Crystal	Symmetry	Theory	Remark	Energy of mixing from Fe2HfO4 and Fe2MnO4 in the Fd-3m structure [meV/atom]
MnHfFe4O8	F-43m, #216	PBEsol	not the ground state; doubtful: the cell and its end members may not have kept one structure	36.41